Simulation summary

With DD-PBE0 on HSE06 geometries, we obtain for the (C_{Al} + Hf_{Al}) complex in α-Al₂O₃ (charge +1, spin 1/2, about C3 symmetry, nucleus: Al with 6 O at 1.84 to 1.96 Å, 2.95 Å from the atom with the most spin, mean of 3 alike) (remark: this charge is never the stable one; the isotropic part lacks core polarization) a ²⁷Al isotropic hyperfine coupling constant of 5.24 MHz and a ²⁷Al anisotropic hyperfine constant b (A∥ = a + 2b) of 0.94 MHz. With PBEsol on HSE06 geometries, we obtain for the (Sc_{Al} + Si_{Al}) complex in w-AlN (charge 0, spin 1/2, about C1 symmetry, nucleus: Al with 4 N at 1.90 to 1.94 Å, 2.94 Å from the atom with the most spin) (remark: the isotropic part lacks core polarization) a ²⁷Al isotropic hyperfine coupling constant of 46.1 MHz and a ²⁷Al anisotropic hyperfine constant b (A∥ = a + 2b) of 9.31 MHz.